Calculated properties

[DFT-PBEsol] BiSbS3, isolated sheet, in-plane εxx = εyy = +2.4%: ionization potential (IP) = 6.31 eV
[HSE06+D3(BJ)] SnGeO4, isolated sheet: ionization potential (IP) = 9.69 eV
[rSCAN] gallium telluride, isolated sheet: ionization potential (IP) = 5.56 eV
[LDA+SOC] PtSSe, sheet, -2% biaxial strain in its plane (remark: doubtful): ionization potential (IP) = 6.33 eV